Computed values

adsorbed Sn monomer on clean NiSi(010) (Miller indices referred to the Pnma cell with shortest edge b) by RPBE (remark: the same calculation in r2SCAN+rVV10 missed its lab check on metal adatoms; probably depends on the cell's size; the thin slab distorts; the surface is metastable, as it has a lower form) → E_ads (vs. isolated atom, negative = bound) -3.610 eV